First-principles data

PbS (lead(II) sulfide) (space group Cmcm); a calculation of masses (PBEsol's bands fitted to HSE06's, with spin-orbit coupling); HSE06 Fermi surface complexity factor for electrons: 2.4; electron density-of-states effective mass (HSE06): 0.44 mₑ; effective mass m* of electrons along the axis of smallest mass from the HSE06 hybrid functional: 0.19 mₑ; HSE06 electron effective mass along the heaviest direction: 0.37 mₑ; minimum same-k energy spacing from the lowest conduction band to the next near the conduction band minimum in HSE06: 0.68 eV; assured HSE06 conduction-band complexity factor: 2.0